First-principles data

Co6Pd2SiGe3 (P3m1, trigonal) | PBEsol | density of states within about 0.4 eV of the Fermi energy: 0.979 states/eV per atom | spin polarization around the Fermi energy: -15.51 % | maximum local spin moment: 0.389 μB